Calculations on the (111) surface of gamma-iron with RPBE yield a RPBE ΔE_ads(*H) of -0.593 eV.

With RPBE, we obtain for the (101) surface of YCoGe in Pnma a RPBE ΔE_ads(*H) of -0.87 eV, a DFT-RPBE OH adsorption energy of -1.67 eV and a relative adsorption energy E_ad(H) − E_ad(OH) at the RPBE level of 0.80 eV.